Calculated properties

When an In atom (bonded to 5 O and 1 H; to 6 O without the defect; 2.19 Å from the defect) at an O vacancy holding one H (charge +1; as H on metal; the missing O was bonded to 3 In; nearest metals In at 2.1 Å, In at 2.1 Å, In at 2.2 Å, Zn at 2.9 Å and Ga at 3.4 Å) in amorphous InGaZnO4 (cooled at 3 K/ps) is calculated with LAK on r²SCAN geometries (remark: such values missed their lab check, which had only other elements; a learned potential made the glass), the quadrupole coupling C_Q of ¹¹⁵In is -207 MHz.

When an extra Ru atom in fluorosilicate glass (SiOF) with 7% F (q = 0, cell-to-cell mean) is calculated with r²SCAN+rVV10 on r²SCAN geometries (remark: not checked against measurements; the glass is a bond-switching model), the barrier to migrate 10 Å from its lowest site is 1.14 eV.

When the reaction BH* → B* + H* (decomposition of an adsorbed fragment; the group's H moves to a surface Si atom that is bonded to its site) bridging neighbouring atoms of two dimers in one row (Si and Si) on otherwise clean Si(001)-2×1 (2.36 nm² cell) is calculated with transition-state theory on rev-vdW-DF2//r²SCAN+rVV10 (remark: r2SCAN+rVV10 missed its lab check on barriers; a higher saddle may lie on the way; a spin crossing wasn't calculated; a state with two lone dangling bonds may have a lower, spin-polarized form; its electronic state is in doubt; the surface rearranged as it relaxed), the log10 of the rate constant of crossing the barrier in s⁻¹ (400 °C) is 0.3, the log10 of the rate constant of crossing the barrier in s⁻¹ (600 °C) is 3.4, the log10 of the rate constant of crossing the barrier in s⁻¹ (800 °C) is 5.4 and the log10 of the rate constant of crossing the barrier in s⁻¹ (1000 °C) is 6.7.

When gaseous TaMe3 is calculated with ωB97M(2)//PBE0-D3(BJ) (remark: a ground state's spin is unsure), the energy of the triplet relative to the singlet is 5.2 kJ/mol.

When an In atom (bonded to 6 O; 3.03 Å from the defect) at an O vacancy holding one H (charge -1; as H on metal; the missing O was bonded to 2 In and 1 Ga; nearest metals Ga at 1.5 Å, In at 2.0 Å, In at 2.4 Å, Ga at 3.0 Å and Ga at 3.4 Å) in amorphous In-Ga oxide (In:Ga = 1:2) is calculated with HSE06 on r²SCAN geometries (remark: such values missed their lab check, which had only other elements; a learned potential made the glass; metals trap two of the electrons, and in HSE06 such forms are almost never as stable as charge +1), the quadrupole coupling C_Q of ¹¹⁵In is 165 MHz.

When a surface Mg atom (bonded to 5 O, and to Cl of the adsorbate; 0.1 Å above the adsorbate-free surface's top heavy atom; one of 3 alike) beside intact adsorbed BCl3 on clean MgO(100) slab (coverage 0.71 × 10¹⁴ cm⁻²) is calculated with PBEsol ΔSCF on r²SCAN+rVV10 geometries (remark: its lab check passed, but had no case like this; its calibration, in a metal, may not carry over; a bond of the surface opens), the core-level Mg 2p3/2 binding energy (from the vacuum level of the adsorbate-free surface, calibrated to one measured line) is 53.91 eV.

When the reaction Si-C + H2O → Si-OH + H-C of one molecule with one Si-C bond in amorphous SiOCN with 11% H (modelled as Si40O40N18C10H14) (at one 1.86 Å bond picked as typical, with the attacked Si bonded to 2 O, 1 N and 1 C, and the leaving C to 2 H and 2 Si at angles of 109°, 110° and 112° to the bond, before the molecule comes) is calculated with r²SCAN+rVV10 (remark: the glass is a bond-switching model), the Bader charge of the attacked Si is 3.12 e and the Bader charge of the leaving C is -1.48 e.

When the decomposition of adsorbed C2H5 to adsorbed CH3 and CH2 over the Mo/N-terminated (001) surface of β-Mo2N is calculated with harmonic transition-state theory on RPBE//rev-vdW-DF2, the log10 of the forward rate constant in s⁻¹ (200 °C) is 0.8, the log10 of the forward rate constant in s⁻¹ (300 °C) is 3.0, the log10 of the forward rate constant in s⁻¹ (400 °C) is 4.6 and the log10 of the backward rate constant in s⁻¹ (300 °C, per site at unit coverages) is 2.4.

We ran r²SCAN + transition-state theory with a kT/h prefactor on an N dangling bond (backed by two Si) near the interface of Si3N4 on Si(001) (3.3 Å into the amorphous Si3N4 from interface 1, total charge 0, reaction: N• + H2 → N-H + H) (remark: one path at one site in one model; an end point may not be fully relaxed; more than one step, with one saddle converged; not checked against measurements) and found that its log10 of the zero-point-corrected reverse rate per second (at 125 °C) is 10.0 and its log10 of the zero-point-corrected reverse rate per second (at 400 °C) is 11.4.

We ran ωB97M-V//ωB97X-D3(BJ) on the gas-phase dissociation Zr(OMe)2⁻ → Zr(OMe) + OCH3⁻ (remark: not checked against measurements) and found that its dissociation energy at 0 K is 4.02 eV.

We ran RPBE-D3//r²SCAN+rVV10 on atomic Cl adsorbed on α-quartz SiO2(10-10) with 7.6 vicinal silanols per nm² (coverage of 0.76 × 10¹⁴ cm⁻²) (remark: the same calculation in r2SCAN+rVV10 missed its lab check) and found that its adsorption energy (negative if bound) is -0.38 eV and its adsorption energy (against half a free Cl2 molecule) is 0.91 eV.

When the gas-phase reaction SiCl3(NSi2H6) → SiCl3 + NSi2H6 (NSi2H6: disilylamido) is calculated with CCSD(T)//PBE0-D3(BJ) (remark: not checked against measurements), the bond dissociation enthalpy at 298 K is 490.4 kJ/mol.

When ZrO2:(Gd,Ta) in the polar Pca2₁ phase, on 6.25% and 6.25% of cation sites respectively (stress-free, Zr28Gd2Ta2O64 SQS supercell, one configuration) is calculated with LDA (remark: not checked against measurements), the mean optical permittivity is 5.50.

We ran r²SCAN on HSE06 geometries on a Cr atom occupying a Hf lattice site in baddeleyite-type hafnium(IV) oxide (+1 charge state, S = 1/2, symmetry close to C1) and found that its net spin on all the Cr atoms is 1.15 electrons, its net spin on all the Hf atoms is 0.02 electrons and its net spin on all the O atoms is -0.17 electrons.

When the surface reaction AlHI_ads → AlH_ads + I_ads on NiAl(110), Al/Ni termination is calculated with optB88-vdW//rev-vdW-DF2 (remark: the same calculation in rev-vdW-DF2 missed its lab check), the activation barrier from the adsorbed reactant is 0.18 eV.

When the gas-phase dissociative electron attachment e⁻ + SnH(NMe2) → Sn(NMe2) + H⁻ is calculated with PBE0-D3(BJ)//ωB97X-D3(BJ) (remark: not checked against measurements), the thermochemical threshold energy at 0 K is 2.03 eV.